First-principles data

Calculations on CuGaSeTe [Cc] (-1% biaxial strain in the (100) plane) with GGA-PBE yield an average volume per atom of 25.1 Å3/atom.